{"formula": "clean α-quartz SiO2(0001) closed with siloxane bridges", "case": "one impact of a neutral 50 eV Ar atom, at normal incidence, lateral offsets 1.66 Å from O at the top and 1.59 Å from O 0.2 Å down from the top, surface at 0 K", "xc": "r2SCAN molecular dynamics", "remark": "not checked against measurements; a longer run might end differently; one trajectory, not a mean", "relaxed depth of the Ar that stays (below the host's highest atom, negative above it) [Å]": 1.7, "distance from the Ar that stays to the nearest O atom (after relaxing) [Å]": 2.63, "number of the slab's bonds left broken (between the atoms that remain, after relaxing)": 0.00}